We ran r2SCAN on a Zn atom (bonded to 4 O; 3.81 Å from the defect) at an O vacancy holding one H (charge +1; as H on metal; the missing O was bonded to 1 In and 3 Ga; nearest metals Ga at 2.0 Å, Ga at 2.3 Å, Ga at 2.4 Å, In at 2.5 Å and Ga at 3.7 Å) in am-InGaZnO$_4$ (remark: such values missed their lab check; a learned potential made the glass) and found that its C_Q (e²qQ/h) of ⁶⁷Zn is -21.7 MHz and its quadrupole asymmetry parameter η is 0.69.